Simulation summary

Compound, Symmetry, Functional, Result
orthorhombic Ni₂RhPd, Pmmm, r²SCAN, "real part ε1 of the complex permittivity for 633 nm light -21; optical dielectric constant (imaginary part, 633 nm) 25"
orthorhombic SrMgAg₂Ga, Imm2, r²SCAN, plasma energy 5.42 eV; root-mean-square Fermi velocity 6.96 ×10⁵ m/s; ρλ 12.8 ×10⁻¹⁶ Ω m²; minimum plasma frequency 4.82 eV; maximum Drude plasma frequency 5.79 eV; ρλ product along the best axis 12.2 ×10⁻¹⁶ Ω m²
tetragonal Ti₄FeRh₃, P4/mmm, r²SCAN, plasma energy 3.90 eV; root-mean-square Fermi velocity 3.35 ×10⁵ m/s; ρλ 11.9 ×10⁻¹⁶ Ω m²; minimum plasma frequency 3.71 eV; maximum Drude plasma frequency 4.00 eV; ρλ product along the best axis 11.1 ×10⁻¹⁶ Ω m²
FeZn15, P-6m2, r²SCAN, average volume per atom 14 Å³/atom
FeB-type HfSi, Pnma, r²SCAN, incompressibility 160 GPa
hexagonal SrCuGe, P6̄m2, r²SCAN, DOS at the Fermi level 0.59 per eV per atom
triclinic C₉H₁₁IO₃, P1̄, r2SCAN + spin-orbit coupling, hole-band spin splitting 0.00 meV; valence-band spin-splitting coefficient α 0.00 eV Å; spin splitting of the conduction band 0.00 meV; spin-splitting parameter α of the conduction band 0.00 eV Å
hexagonal LaPt₃Zn₂, P6/mmm, r²SCAN, C11 256 GPa; C12 88.5 GPa; C13 108 GPa; C33 273 GPa; C44 60.3 GPa